{"formula": "MoCoIr2", "sg": "P4/mmm", "xc": "HSE06 hybrid DFT", "calculated electronic band gap [eV]": 0.0}
{"formula": "tetragonal CsRbCd2Sb2", "sg": "P4mm", "xc": "HSEsol", "calculated electronic band gap [eV]": 0.0}
{"formula": "Zr3Ta3AlIr", "sg": "R3", "case": "1 + 1 superlattice", "xc": "r2SCAN meta-GGA", "calculated electronic band gap [eV]": 0.0}
{"formula": "Pt3PdCoNiGe6", "sg": "Pm", "xc": "HSE12s", "calculated electronic band gap [eV]": 0.0}
{"formula": "tetragonal AgAuZnGeTe4", "sg": "I-4", "case": "(1+1) SL", "xc": "HSE06 hybrid DFT", "calculated electronic band gap [eV]": 0.4}
{"formula": "orthorhombic TiSeS", "sg": "Imma", "case": "(1+1) SL", "xc": "BLYP", "calculated electronic band gap [eV]": 0.0}
{"formula": "LaGaTeSe", "sg": "Pm", "case": "2 + 2 superlattice", "xc": "HSE06 hybrid DFT", "calculated electronic band gap [eV]": 1.9}
{"formula": "orthorhombic NiRuAl3", "sg": "Cmmm", "case": "(1+1) SL", "xc": "HSE03", "calculated electronic band gap [eV]": 0.0}
{"formula": "orthorhombic InNbO4", "sg": "Cmcm", "xc": "MVS", "calculated electronic band gap [eV]": 4.3}
{"formula": "tetragonal Ta2Zr2In2AlGa", "sg": "P4mm", "case": "(1+1) SL", "xc": "HSE06 hybrid DFT", "calculated electronic band gap [eV]": 0.0}
{"formula": "rhombohedral ZnSbP", "sg": "R3m", "xc": "HSE06 hybrid DFT", "calculated electronic band gap [eV]": 0.0}
{"formula": "hexagonal MoAl5", "sg": "P6_322", "xc": "rSCAN", "calculated electronic band gap [eV]": 0.0}
{"formula": "orthorhombic BaSrCaMg", "sg": "Pmm2", "case": "(3+3) SL", "xc": "r2SCAN meta-GGA", "calculated electronic band gap [eV]": 0.0}
{"formula": "orthorhombic Cu2Ni2InSb", "sg": "Imm2", "case": "(1+1) SL", "xc": "M06-SX", "calculated electronic band gap [eV]": 0.0}
{"formula": "hexagonal Al2AsP", "sg": "P-6m2", "case": "(3+3) SL", "xc": "LAK", "calculated electronic band gap [eV]": 0.0}
{"formula": "tetragonal Nb2CrIr", "sg": "P4/mmm", "xc": "r²SCAN-L", "calculated electronic band gap [eV]": 0.0}
{"formula": "IrSnS", "sg": "P21/c", "xc": "AM05", "calculated electronic band gap [eV]": 0.6}
{"formula": "orthorhombic SrCo2Ga2", "sg": "Fddd", "xc": "r²SCANh", "remark": "doubtful", "calculated electronic band gap [eV]": 0.4}
{"formula": "tetragonal TaNbAl6", "sg": "P4/nmm", "case": "(2+2) SL", "xc": "HSE06 hybrid DFT", "calculated electronic band gap [eV]": 0.0}
{"formula": "cubic LaAlO3", "sg": "Pm-3m", "observed": "LaAlO3 (perovskite, R-3c): band gap 5.6 eV", "xc": "HSE06 hybrid DFT", "calculated electronic band gap [eV]": 4.8}
{"formula": "monoclinic HfZrTeSe", "sg": "Pm", "case": "(2+2) SL", "xc": "HSE06 hybrid DFT", "calculated electronic band gap [eV]": 0.0}
{"formula": "hexagonal BaSrNi2S6", "sg": "P-6m2", "case": "(1+1) SL", "xc": "MN12-SX", "remark": "doubtful", "calculated electronic band gap [eV]": 0.7}
{"formula": "orthorhombic Li2CaPH", "sg": "Cmcm", "xc": "r2SCAN meta-GGA", "calculated electronic band gap [eV]": 1.6}
{"formula": "V2AlC MAX phase", "sg": "P6_3/mmc", "observed": "band gap 0 eV (MAX phase, a metal, no gap)", "xc": "r2SCAN meta-GGA", "calculated electronic band gap [eV]": 0.0}
{"formula": "hexagonal AgIn2", "sg": "P6_3/mmc", "observed": "AgIn2 (C16, I4/mcm): band gap 0 eV (a metal, no gap)", "xc": "HSE06 hybrid DFT", "calculated electronic band gap [eV]": 0.0}
{"formula": "tetragonal MgZnSe2", "sg": "P-42_1m", "case": "(2+2) SL", "xc": "HSE12", "calculated electronic band gap [eV]": 3.4}
{"formula": "cubic LiIrNiGa", "sg": "F-43m", "xc": "HSE06 hybrid DFT", "calculated electronic band gap [eV]": 0.0}
{"formula": "hexagonal RbZnAs", "sg": "P6_3/mmc", "xc": "HSEsol", "calculated electronic band gap [eV]": 1.0}
{"formula": "Ti2ZnCdMg4", "sg": "P4/mmm", "case": "1 + 1 superlattice", "xc": "DFT-LDA", "remark": "not the ground state", "calculated electronic band gap [eV]": 0.0}
{"formula": "monoclinic Fe3CuBi4Te4", "sg": "Pm", "xc": "r2SCAN meta-GGA", "remark": "not the ground state", "calculated electronic band gap [eV]": 0.0}
{"formula": "BaHOBr", "sg": "P63mc", "xc": "r2SCAN meta-GGA", "calculated electronic band gap [eV]": 5.1}
{"formula": "tetragonal CaPd2GeSi", "sg": "P4/nmm", "xc": "optB86b-vdW", "calculated electronic band gap [eV]": 0.0}